First-principles data

1. Rb3NiO2 (P42/mnm), uniaxial [110] strain of +2.25%, laterally clamped: SevenNet-0 (machine-learned potential) energy relative to the unstrained structure 1.562 meV/atom, uniaxial stress (tension positive) 0.825 GPa
2. Pd9NiAg2 (P4/mmm), -1% isotropic strain within the (001) plane: r2SCAN (remark: doubtful) energy relative to the unstrained structure 1.368 meV/atom, direction-averaged in-plane stress σip (positive for tension) -1.588 GPa
3. Tl2PbBr4 (C2/m), -3.6% uniaxial strain along [100], other dimensions held: PET-OMAD-S (machine-learned potential) energy relative to the unstrained structure 1.650 meV/atom, uniaxial stress (tension positive) -0.428 GPa
4. B3 beryllium monosulfide, +0.75% isotropic strain within the (111) plane: SevenNet-0 (machine-learned potential) energy relative to the unstrained structure 1.000 meV/atom, direction-averaged in-plane stress σip (positive for tension) 1.457 GPa
5. A15 Cr3Pt (Pm-3n), +0.75% biaxial strain in the (111) plane: PET-OMat-S (machine-learned potential) energy relative to the unstrained structure 0.340 meV/atom, direction-averaged in-plane stress σip (positive for tension) 0.524 GPa
6. V4Co5Sb5 (I-4), +2% isotropic strain within the (100) plane: PBEsol energy relative to the unstrained structure 10.47 meV/atom, direction-averaged in-plane stress σip (positive for tension) 5.016 GPa
7. Zn7S5SeTe (R3m), uniaxial strain ε = +1.5% along [0001]: r2SCAN energy relative to the unstrained structure 1.589 meV/atom, uniaxial stress (tension positive) 1.713 GPa
8. 3R-silver gallate, (0001)-plane biaxial strain: +2.25%, cell clamped out of plane: SevenNet-l3i5 (machine-learned potential) energy relative to the unstrained structure 10.51 meV/atom, direction-averaged in-plane stress σip (positive for tension) 5.659 GPa
9. antiperovskite Ti3InN, (111)-plane biaxial strain: +2.4%, cell clamped out of plane: mBEEF energy relative to the unstrained structure 15.51 meV/atom, direction-averaged in-plane stress σip (positive for tension) 6.721 GPa
10. Ga3Al2P4Sb (R3m), -2.25% isotropic strain within the (11-20) plane: PBEsol energy relative to the unstrained structure 10.34 meV/atom, direction-averaged in-plane stress σip (positive for tension) -3.453 GPa
11. V8Zn (I4/mmm), uniaxial strain ε = +1% along [100]: PBEsol energy relative to the unstrained structure -0.069 meV/atom, uniaxial stress (tension positive) 0.341 GPa
12. nickel orthogermanate (Fd-3m), uniaxial strain ε = +3% along [110]: MACE-MPA-0 (machine-learned potential) energy relative to the unstrained structure 6.604 meV/atom, uniaxial stress (tension positive) 6.921 GPa
13. Hg3Zn3Se4Te2 (Cm), (100)-plane biaxial strain: +1.6%, cell clamped out of plane: r2SCAN energy relative to the unstrained structure 4.748 meV/atom, direction-averaged in-plane stress σip (positive for tension) 1.699 GPa
14. Ba2CuFeO3S (P4/nmm), -1.2% isotropic strain within the (100) plane: MACE-MPA-0 (machine-learned potential) energy relative to the unstrained structure 1.936 meV/atom, direction-averaged in-plane stress σip (positive for tension) -1.568 GPa
15. calcium squarate (I41/amd), uniaxial [100] strain of +1.6%, laterally clamped: PBEsol energy relative to the unstrained structure 0.916 meV/atom, uniaxial stress (tension positive) 1.647 GPa
16. TaNbMo2 (Pmmm), -2% biaxial strain in the (010) plane: MACE-MPA-0 (machine-learned potential) energy relative to the unstrained structure 14.49 meV/atom, direction-averaged in-plane stress σip (positive for tension) -7.189 GPa
17. ZrVCu2Ga4 (P4mm), uniaxial strain ε = +1.5% along [100]: PET-OMat-S (machine-learned potential) energy relative to the unstrained structure 1.053 meV/atom, uniaxial stress (tension positive) 1.454 GPa
18. ε-Au3In, +1.5% isotropic strain within the (001) plane: r2SCAN (remark: doubtful) energy relative to the unstrained structure 3.231 meV/atom
19. Hg2MgSTe2 (I-4m2), -0.5% isotropic strain within the (110) plane: PBEsol energy relative to the unstrained structure 0.189 meV/atom, direction-averaged in-plane stress σip (positive for tension) -0.188 GPa
20. SnGe4Si7 (P3m1), -1.5% isotropic strain within the (0001) plane: PET-OMat-S (machine-learned potential) energy relative to the unstrained structure 5.147 meV/atom, direction-averaged in-plane stress σip (positive for tension) -2.479 GPa
21. Sc4N2Te3 (Pnma), -3% uniaxial strain along [100]: r2SCAN energy relative to the unstrained structure 5.760 meV/atom, uniaxial stress (tension positive) -2.703 GPa
22. vanadia (Pbam), +1.5% [010]/[001] shear strain: r2SCAN energy relative to the unstrained structure 0.360 meV/atom, shear component of the stress tensor 0.556 GPa
23. Pd3CoPtNi5 (Pm), -1.5% isotropic strain within the (001) plane: SevenNet-l3i5 (machine-learned potential) energy relative to the unstrained structure 4.228 meV/atom, direction-averaged in-plane stress σip (positive for tension) -3.634 GPa
24. zinc dioxide (Pa-3), uniaxial strain ε = +1.5% along [111]: PBEsol energy relative to the unstrained structure 1.097 meV/atom, uniaxial stress (tension positive) 2.717 GPa